Calculated properties

DFT (r2SCAN) gives strontium lutetium oxide (SrLu2O4) [Cmcm] a calculated energy gap of 3.46 eV.
DFT (r2SCAN) predicts that the (11-3) face of UMgSr2O6 [P21/c] has an E_surf of 1.13 J m⁻².